Compound  Space group  Case  Method  Mode kinetic energy fraction on the defect N  Kinetic energy fraction of the mode localized on a C neighbor at 1.35 Å from the defect N  Kinetic energy fraction of the mode localized on a Si neighbor at 1.70 Å from the defect N  Kinetic energy fraction of the mode localized on a Si neighbor at 1.72 Å from the defect N  Fraction of the mode's kinetic energy on a nearby Si atom  Angle between the c axis and the displacement of the defect N atom [degrees]
4H-SiC  #186  arsenic–nitrogen complex (As_Si–N_i), 4H polytype, charge +1, C1 symmetry, local vibrational mode: the 2nd highest of 4  r2SCAN  0.62  0.12  0.10  0.06  0.02  38